Q: What does SOGGA give for a (100) slab of Au2Al (Pnma, orthorhombic) (6.8 Å thick film) (remark: doubtful: it includes the strain energy of another functional's geometry)?
A: The surface energy γ is 1.50 J m⁻².

Task: estimate the HSE result for the (010) surface of ScAuSnS2Se (Cmcm) (21.0 Å film).
Answer: surface energy γ 0.16 J m⁻²

Q: What does GGA-PBEsol give for a (100) slab of Au3Ag (I4/mmm, tetragonal) (6.1 Å thick film)?
A: The surface energy γ is 1.20 J m⁻².

Q: What does HSE give for a (010) slab of Hf3BSe3 (P2_1/m, monoclinic) (8.9 Å thick film) (remark: doubtful: it includes the strain energy of another functional's geometry)?
A: The surface energy γ is 1.40 J m⁻².